aqueous-phase SiHF2-GeH3, initial state, bond at the dash not yet attacked; B3LYP-D4/C-PCM; Si–Ge distance to the leaving group 2.385 Å